Simulation summary

La-for-Al substitution in the TiN(001)/a-Al2O3/TiN(001) stack (excess O: 5.2 nm⁻²), 3.6 Å from the electrode's outer plane at interface 1, in the amorphous Al2O3, at a site bonded to 1 N + 5 O, 8.6×10¹³ per cm² by LAK (remark: one site in one model; the defect moves or rebonds away from this site; includes a wider rearrangement of the stack; only its sign was checked against measurements) -> ΔΦ_B,n (> 0 when the effective work function increases) -0.95 eV
HfBr4 adsorbed on amorphous Si3N4 with 4.3 NH2 and 4.3 NH per nm², adsorbed as the whole molecule, 0.86 per square nanometre by r2SCAN+rVV10 (remark: one small patch, and a learned potential made the glass; the surface is metastable, as it has a lower form; at best metastable, as a reacted form is lower in r2SCAN+rVV10) -> E_def,surf 0.88 eV, E(adsorbate in adsorbed geometry) − E(relaxed free adsorbate) 2.46 eV, ΔE_int of the deformed adsorbate and slab -5.37 eV, dispersion component of the adsorption energy from the nonlocal correlation functional -0.63 eV, zero-point energy change upon adsorption (ΔZPE) 0.02 eV, highest normal-mode wavenumber of the adsorbate in the harmonic approximation 242 1/cm
aluminium nitride (P63mc, No. 186), ordered alloy with Y on 1 of 4 Al sites, B4 parent lattice, cell formula Al3YN4, cell symmetry P3m1, total charge 0, complete (0001) planes of Y, [0001] tensile test under uniaxial stress conditions by PBEsol (remark: not checked against measurements; earlier instabilities weren't tested) -> theoretical tensile strength, taken at the first true-stress peak 30.6 GPa, engineering strain at the peak of the tensile stress–strain curve 15 %, solute-induced relative change in the host's ideal strength in tension -25.5 %
single Sb atom on freestanding 1T-HfSe2 monolayer with one Se vacancy in the top Se layer by rev-vdW-DF2 on r2SCAN+rVV10 geometries (remark: not checked against measurements; may not be converged) -> energy barrier for penetration through the sheet from above, measured from the landing site 3.52 eV, penetration barrier from below, relative to the landing site 1.11 eV
Si vacancy near the interface of coherently strained Si0.75Ge0.25 on a Si(001) substrate, 7.6 Å into Si0.75Ge0.25 from interface no. 1, site having 1 Ge and 3 Si atoms as bonding partners by HSE06 (remark: one site in one model; one charge is only metastable; this method missed its lab check) -> vertical CTL from q = +2 to q = +1 with respect to the Si0.75Ge0.25 VBM -0.06 eV, E_relax after vertical transition (+2 → +1) 0.13 eV, configuration-coordinate difference ΔQ between the +2 and +1 charge states 3.2 amu^½ Å
ditantalum carbide (P-3m1, No. 164), migration of the Ag interstitial by r2SCAN (remark: not checked against measurements; a lower, disordered structure isn't counted) -> migration energy in the (001) plane 2.74 eV, upper bound on the 3D migration barrier 3.49 eV, solution energy at the highest saddle point, relative to bulk Ag 11.21 eV
the gas-phase oxidative addition Ir(C2H4)Cp + NH3 → IrH(C2H4)(NH2)Cp by transition-state theory with Eckart tunneling on CCSD(T)//ωB97X-D3(BJ) (remark: the same calculation in ωB97M-V missed its lab check on rates; overstated, as the saddle lies below the reactants; may be far slower at low pressure; its basis overbinds saddles with such heavy atoms, so the barrier is probably too low) -> log₁₀ of the rate coefficient in cm³ molecule⁻¹ s⁻¹ at 100 °C in the high-pressure limit -12.7, log₁₀ of the rate coefficient in cm³ molecule⁻¹ s⁻¹ at 200 °C in the high-pressure limit -12.9, log₁₀ of the rate coefficient in cm³ molecule⁻¹ s⁻¹ at 300 °C in the high-pressure limit -12.9, log₁₀ of the rate coefficient in cm³ molecule⁻¹ s⁻¹ at 400 °C in the high-pressure limit -12.9
palladium (Fm-3m, No. 225), H trapped at a vacancy, H adjacent to 3 Pd, relative to the vacancy-free host and H2 gas by PBEsol on rescaled r2SCAN geometries (remark: not checked against measurements; run without spin, though r2SCAN would give the crystal moments) -> solution energy without ZPE correction 0.95 eV, impurity solution energy after r2SCAN zero-point correction 0.99 eV
methylated amorphous SiO2 (a model of SiOCH), with 2.8 Si-CH3 and 1.4 OH per nm², carrying the product of O-H* + Ru(EtCp)(dmpd) → O-Ru(EtCp)* + Hdmpd, reaction Ru(EtCp)* + H2 → RuH* + EtCpH, 1.45 nm² cell by optB88-vdW//r2SCAN+rVV10 (remark: not checked against measurements; one patch of a glass that a learned potential made; the precursor's own reaction is doubtful; the slab may have a lower form) -> energy of the separated products relative to the separated reactants, with surface annealing 3.31 eV
monoclinic zirconium(IV) oxide (P21/c, No. 14), substitutional F on the O site (F_O), minimum-energy configuration at every charge state by DD-r2SCAN (remark: the supercell may bias an open shell's anisotropy; not checked against measurements) -> rate of change of formation energy with (001) in-plane biaxial tensile strain at charge 0 -21 meV/%, formation energy change per unit tensile strain under [100] uniaxial stress, defect charge 0 -31 meV/%
gaseous AsO2Cl, name: chlorodioxoarsenic by ωB97X-D3(BJ) -> ZPE 0.208 eV
a-In–Ga–Zn–O with cation ratio In:Ga:Zn = 2:2:1, O atom (bonded to 2 In and 1 Ga at 1.81 to 2.24 Å), quenched, defect-free, sample ID 5 by r2SCAN (remark: such values missed their lab check; a learned potential made the glass) -> nuclear quadrupole coupling constant C_Q of ¹⁷O 4.81 MHz, η_Q 0.53
reaction IrCp(CO)2* → IrCp(CO)* + CO* on Ir(211) by RPBE//rev-vdW-DF2 (remark: this method puts whole depositions too far uphill; a pose with a barely broken bond is lower) -> reaction energy with each species adsorbed separately -0.93 eV
amorphous GeS2, reaction Ge-S + H2O → Ge-OH + H-S of one molecule with one Ge-S bond, at one 2.23 Å bond picked as typical, with the attacked Ge bonded to 4 S, and the leaving S to 2 Ge at an angle of 109° to the bond by r2SCAN+rVV10 (remark: a learned potential made the glass; rough, as the saddle's unstable mode wasn't resolved) -> zero-point correction to E_TS, with the free gas and the empty glass as reference 0.03 eV
c-diindium trioxide, substitutional Si on the In site (Si_In), charge +1, S6 symmetry, local vibrational mode: the 3rd highest of 3 found about its light atoms, mostly of atoms other than the defect's Si, 2-fold degenerate, in a phonon gap by r2SCAN (remark: its lab check passed, but had no case like this; further local modes may be missing; may lie within the host's longitudinal optical band) -> ²⁸Si→³⁰Si isotope shift of the harmonic frequency for the defect's Si atom -0.6 1/cm
Si(100)-(2×1) with the dangling bond of each dimer atom saturated by H, band of the symmetric C-H stretch of CH3 bonded to C (one mode per cell) at the reacting site after the step Si-H* + Si(nPr)(OMe)3 → Si-Si(nPr)(OMe)2* + MeOH, computational cell 1.2 nm² in area by r2SCAN+rVV10 (remark: the product may have lower forms) -> harmonic vibrational frequency 3010 1/cm, Morse-corrected vibrational frequency 2881 1/cm, harmonic wavenumber with deuterium substituted for hydrogen 2162 1/cm
gas-phase oxidative addition of SiH4 to Co(CH2CHCH2)(CO)2 to form CoH(CH2CHCH2)(SiH3)(CO)2 by ωB97X-D3(BJ) -> transition-state entropy at 298 K and 1 bar (relative to the separated reactants, singlet path) -156.6 J/(mol K), zero-point contribution to the transition-state enthalpy (relative to the separated reactants, singlet path) 9.3 kJ/mol
gaseous Rh(SiH3)(CO)2, name: dicarbonyl(silyl)rhodium by binary-encounter-Bethe (BEB) theory on Hartree-Fock orbitals with an ωB97M-V threshold (remark: not checked against measurements; Hartree-Fock's electronic state may differ from DFT's) -> total electron impact ionisation cross-section at 70 eV 14.8 Å², total electron impact ionisation cross-section at 100 eV 14.7 Å², total electron impact ionisation cross-section at 200 eV 12.1 Å², total electron impact ionisation cross-section at 500 eV 7.33 Å², total electron impact ionisation cross-section at 1000 eV 4.50 Å²
amorphous InGaZnO4, O atom (bonded to 2 Ga and 1 Zn; 3.92 Å from the defect) at an O vacancy (charge 0; the missing O was bonded to 1 Ga and 3 Zn; nearest metals Zn at 1.7 Å, Zn at 1.8 Å, Ga at 1.8 Å, Zn at 2.6 Å and In at 3.4 Å) by r2SCAN (remark: such values missed their lab check; a learned potential made the glass) -> nuclear quadrupole coupling constant C_Q of ¹⁷O 3.51 MHz, η_Q 0.69
one N2 molecule on free-standing graphene with a divacancy whose 4 rim atoms are replaced by O by transition-state theory on RPBE-D3(0) on r2SCAN+rVV10 geometries (remark: not checked against measurements; rough, by a factor of ten or more; no tunnelling) -> decadic logarithm of the sheet penetration rate (s⁻¹ per opening, from free gas at 1 bar, 25 °C) -76.4, decadic logarithm of the sheet penetration rate (s⁻¹ per opening, from free gas at 1 bar, 400 °C) -31.4
gas-phase dissociative ionization e⁻ + PH(NHMe)2 → P(NHMe)2 + H⁺ + 2 e⁻ by ωB97M-V//ωB97X-D3(BJ) (remark: not checked against measurements) -> thermochemical threshold at 0 K 16.75 eV
gaseous RuCpCl(CO)⁻, doublet, anion of: carbonylchloro(cyclopentadienyl)ruthenium by ωB97X-D3(BJ) -> shortest centre–ligand Ru–C bond distance 1.816 Å, maximum centre-to-ligand Ru–C distance 2.317 Å, r(Ru-Cl) 2.379 Å, angle between the Ru–C and Ru–Cl bonds 98 °, ∠C–Ru–Cp 131 °, ∠Cl–Ru–Cp 131 °
gas-phase dissociation GaH(OMe)2 → GaH(OMe) + OCH3 by CCSD(T)//ωB97X-D3(BJ) (remark: not checked against measurements) -> BDE(0 K) 4.00 eV
gas-phase dissociative ionization e⁻ + MoCp(CO) → MoCp⁺ + CO + 2 e⁻ by r2SCAN-D4//ωB97X-D3(BJ) (remark: not checked against measurements; a ground state's spin is unsure) -> thermochemical threshold at 0 K 8.32 eV
amorphous hydrogenated silicon carbonitride (a-SiCN:H) containing 39 at.% hydrogen (Si36N22C28H54 model), reaction Si-N + H2O → Si-OH + H-N of one molecule with one Si-N bond, in the pre-reactive complex formed at one typical 1.72 Å bond, where the Si to be attacked has 4 N neighbours in the host and the leaving N binds 3 Si at 120° and 127° to that bond by r2SCAN+rVV10 (remark: the glass is a bond-switching model) -> Bader charge on the attacked Si atom 3.09 e, net Bader charge on the departing N -2.32 e, partial charge (Bader) on the molecule's O -1.23 e, partial charge (Bader) on the transferred H 0.62 e
SiH2CH3/NbSi2(10-12) (Si-terminated) by rev-vdW-DF2 (remark: this method missed its lab check) -> formation energy (gas-phase references: CH4, SiH4, H2) -0.85 eV
N on O's site in a stack of amorphous SiO2 between Ru(0001) electrodes with 1.1 more O per nm², 1.2 Å from the electrode's outer plane at interface 1, at a site bonded to 1 Ru + 1 Si, 10.5×10¹³ per cm² by r2SCAN (remark: one site in one model; the defect moves or rebonds away from this site; only its sign was checked against measurements) -> ΔΦ_B,n (> 0 when the effective work function increases) -0.21 eV
isolated He⁰–Xe⁰ atom pair, Xe → He (at rest), vs. E_lab, classical scattering on the repulsive part of V(r), lowest state found by scalar-relativistic r2SCAN (remark: this method missed its lab check on noble gases' repulsion below 80 eV) -> nuclear stopping power per unit atomic number density at 3380 eV 398 eV Å², nuclear stopping power per unit atomic number density at 10141 eV 582 eV Å², nuclear stopping power per unit atomic number density at 33802 eV 753 eV Å², nuclear stopping power per unit atomic number density at 101406 eV 837 eV Å²
La-for-Ga substitution at the (10-10) 180° domain wall of wurtzite-structure GaN, zigzag-type IDB*, defect charge state 0, defect coverage of one per 99 Å² of wall, planar wall displacement by r2SCAN+rVV10 (remark: not checked against measurements) -> barrier to the wall stepping through the defect in the more favorable direction 3.469 eV, energy barrier for the DW to step through the point defect, hard direction of motion 3.767 eV, overall activation energy for the domain wall to cross the defect, easier direction 3.621 eV, overall energy barrier for the domain wall to pass the defect, harder direction 3.767 eV, domain-wall motion barrier without the defect, for the same wall area 3.439 eV
MnP-type nickel monosilicide, vacant Ni site adjacent to substitutional Al on the Ni site (Va_Ni–Al_Ni), in the lowest-energy configuration along its migration path by RPBE (remark: a rival form or path lies close; not checked against measurements) -> trace of the relaxation volume tensor 1.8 Å³
isolated Ni⁰–Se⁰ atom pair, collision treated classically, repulsive wall only, lowest state found, as a function of relative translational energy by scalar-relativistic ωB97M-V (remark: not checked against measurements) -> transport cross-section σ_tr at E = 100 eV 3.59 Å², transport cross-section σ_tr at E = 300 eV 2.31 Å², transport cross-section σ_tr at E = 1000 eV 1.27 Å², transport cross-section σ_tr at E = 3000 eV 0.646 Å²
bare Mo(110) surface, C atom (in C2H6N; bonded to 3 H and N; one of 2 alike) of the adsorbed product of the step Hf(NMe2)4 → Hf(NMe2)3* + NMe2*, surface coverage 0.89 nm⁻² by r2SCAN ΔSCF on r2SCAN+rVV10 geometries (remark: not checked against measurements; the product may have lower forms) -> chemical shift of the carbon 1s binding energy relative to C with 3 H and one N as neighbours in TDMAH vapour, with the surface's pre-adsorption work function added -0.90 eV, initial-state contribution to ΔE_B(C 1s), referred to the vacuum level by adding the adsorbate-free slab's work function, relative to the C site with one N and 3 H neighbors in Hf[N(CH3)2]4(g) 1.54 eV, final-state (screening) part of the C 1s shift (relative to C bonded to 3 H and N in gaseous Hf(NMe2)4, after adding the adsorbate-free surface's work function) -2.44 eV